First-principles data

- LaTaO4(101) (#88), slab thickness = 9.7 Å: r2SCAN surface energy γ 1.05 J/m2